LiGeBr3 (R3c) by r2SCAN+rVV10 → mean energy of the longitudinal polar phonons 28 meV, static permittivity behind the polarons 10.1
tetragonal PbTiO3 (P4mm) by r2SCAN meta-GGA → mean energy of the longitudinal polar phonons 65 meV
FrGeCl3 (Cmc21) by r2SCAN+rVV10 → mean energy of the longitudinal polar phonons 24 meV, static permittivity behind the polarons 10.0
BiGeO6Sb (P312, trigonal) by r2SCAN meta-GGA → mean energy of the longitudinal polar phonons 57 meV
CaNaP (Pmc21, orthorhombic) by GGA-PBEsol → mean energy of the longitudinal polar phonons 32 meV